Simulation summary

We ran PBE+D3(BJ) on Sb2S3 in C2/m and found that its average interlayer distance d is 8.957 Å.

When SnSSe in Pm is calculated with r2SCAN+D3(BJ), the average interlayer distance d is 6.115 Å.

When In2GaSe2S in Cm is calculated with PBE+D3(BJ), the average interlayer distance d is 8.143 Å.

When ordered Ge0.5Si0.5P in Cm is calculated with PBE+D3(BJ), the average interlayer distance d is 6.184 Å.

When Sn2S3Se in Pm is calculated with PBE+D3(BJ), the average interlayer distance d is 5.899 Å.

We ran r2SCAN+D3(BJ) on Zr2TiSe6 in C2/m and found that its average interlayer distance d is 6.116 Å.

We ran rev-vdW-DF2 on BSb in Fmm2 (remark: doubtful: the cell's symmetry or starting geometry may have kept it from a lower structure) and found that its average interlayer distance d is 3.921 Å.

We ran PBE+D3(BJ) on In6Se3Te2S in Cm and found that its average interlayer distance d is 8.466 Å.

When ordered Hf0.5Ti0.5S3 in Pm is calculated with PBE+D3(BJ), the average interlayer distance d is 8.710 Å.

We ran r2SCAN+D3(BJ) on YCl3 (yttrium chloride) in C2/m and found that its average interlayer distance d is 5.913 Å.

When SnBiSbTe4 in P21/m is calculated with rev-vdW-DF2, the average interlayer distance d is 13.91 Å.

When Hg6Si2O7 in C2/m is calculated with PBE+D3(BJ), the average interlayer distance d is 3.802 Å.